First-principles data

crystal  symmetry  system  method  remark  result
γ-lithium iron(III) oxide  I41/amd, no. 141  (001) face, 6.1 Å film  r2SCAN  -  density of states within about 0.2 eV of the Fermi level 0.236 states/eV per atom; spin polarisation near the Fermi level -67.31 %; largest spin moment on one atom 4.107 μB
Ag1 Al15 Co3 Ni2  Cm, no. 8  -  EAM (force field)  doubtful: it relaxed to a cell whose proportions differ from the given one's by over 8%  shear modulus (Hill average) 38.03 GPa; Young's modulus (Hill average) 100.5 GPa; highest zone-centre vibration of the computed cell 302.4 cm⁻¹; energy of mixing from CoNiAl5 and CoAgAl5 in the R3m structure 4.266 meV/atom; Poisson's ratio (Hill average) 0.322; longitudinal speed of sound in a polycrystal 5.897 km/s
C2 P1 Sb1 Ti4  P-6m2, no. 187  neutral Sb(P) defect, 32-atom cell  r2SCAN  -  density of states within about 0.4 eV of the Fermi level 0.496 states/eV per atom
B1 Ir2 Ni1 Sc1  P4/mmm, no. 123  neutral B(Ni) defect, 30-atom cell  HISS  -  density of states within about 0.4 eV of the Fermi level 0.185 states/eV per atom
In1 N1 Ti2  P63/mmc, no. 194  (11-20) face, 6.1 Å film  r2SCAN+SOC  -  work function 3.5 eV
ordered Si0.5Sn0.5  P-3m1, no. 164  -  r2SCAN  -  computed widest gap near the Fermi level 0.479 eV; computed gap between filled and empty levels 0.479 eV
Al1 Au2 Zn2  P2/c, no. 13  Ge(Al) defect, 1 in 6  HISS  -  density of states within about 0.4 eV of the Fermi level 0.242 states/eV per atom
ordered PbSe0.4Te0.6  I4/mmm, no. 139  -  r2SCAN  -  volume 33 Å³ per atom